Task: estimate the GGA-PBEsol result for ordered NaMg₀.₅Hg₀.₅F₃ in R3.
Answer: lowest optical-branch frequency at the BZ center (negative for an imaginary mode) 103.4 cm-1, average ε∞ 2.355, polarization-averaged long-wavelength refractive index 1.535 and birefringence Δn (ne − no) -0.003

Q: What does PET-OMat-S (machine-learned potential) give for AlPtMo₃Nb₃ in Pmm2?
A: The lowest optical-branch frequency at the BZ center (negative for an imaginary mode) is 100.1 cm-1.

Q: What does r²SCAN give for TiAuGa in F-43m?
A: The lowest optical-branch frequency at the BZ center (negative for an imaginary mode) is 180.2 cm-1, the mean κ_lat (T = 300 K) is 23.85 W m⁻¹ K⁻¹ and the isotropic average of the lattice thermal conductivity tensor at 300 K in the absence of isotopic disorder is 24.06 W m⁻¹ K⁻¹.

Task: estimate the HSE result for MgAg2Cu in I4/mmm (+2.4% biaxial strain in the (110) plane).
Answer: lowest optical-branch frequency at the BZ center (negative for an imaginary mode) 77.77 cm-1

Task: estimate the SevenNet-0 (machine-learned potential) result for CuY₄La in P4/mmm.
Answer: lowest optical-branch frequency at the BZ center (negative for an imaginary mode) 28.17 cm-1

Q: What does r²SCAN give for GaIn₂La₃ in P-3m1 (+1.5% uniaxial deformation along [11-20], cell otherwise fixed)?
A: The lowest optical-branch frequency at the BZ center (negative for an imaginary mode) is 58.93 cm-1.

Task: estimate the r²SCAN result for Ga₂Au₂LaSr in P-3m1.
Answer: lowest optical-branch frequency at the BZ center (negative for an imaginary mode) 56.01 cm-1

Task: estimate the r²SCAN result for CoRuVSi₃ in R3m (at 3 gigapascals).
Answer: lowest optical-branch frequency at the BZ center (negative for an imaginary mode) 160.9 cm-1

Task: estimate the GGA-PBEsol result for Cs2ZnSnCl6 in Fm-3m.
Answer: lowest optical-branch frequency at the BZ center (negative for an imaginary mode) 34.40 cm-1

Task: estimate the r²SCAN result for CsRbHCl in R3m (+0.8% biaxial strain in the (0001) plane).
Answer: lowest optical-branch frequency at the BZ center (negative for an imaginary mode) 50.36 cm-1

Task: estimate the GGA-PBEsol result for LiNb₃O₈ (lithium triniobate) in Cm.
Answer: lowest optical-branch frequency at the BZ center (negative for an imaginary mode) 68.83 cm-1, average ε∞ 4.953 and polarization-averaged long-wavelength refractive index 2.225

Task: estimate the r²SCAN result for HgGeSb2 in R-3m (on the lattice of InGeSb2).
Answer: lowest optical-branch frequency at the BZ center (negative for an imaginary mode) 67.95 cm-1

Q: What does AM05 give for ordered CuIn₀.₅Al₀.₅S₂ in I-42m?
A: The lowest optical-branch frequency at the BZ center (negative for an imaginary mode) is 72.17 cm-1.

Q: What does r²SCAN give for Ag2HgZrTe4 in I-42m?
A: The lowest optical-branch frequency at the BZ center (negative for an imaginary mode) is 21.01 cm-1.

Task: estimate the LDA result for I (iodine) in P2/c (+2% equibiaxial strain in (001)).
Answer: lowest optical-branch frequency at the BZ center (negative for an imaginary mode) 39.98 cm-1

Q: What does SevenNet-0+D3(BJ) (machine-learned potential) give for BeS (beryllium sulfide) in P-3m1?
A: The lowest optical-branch frequency at the BZ center (negative for an imaginary mode) is 166.2 cm-1.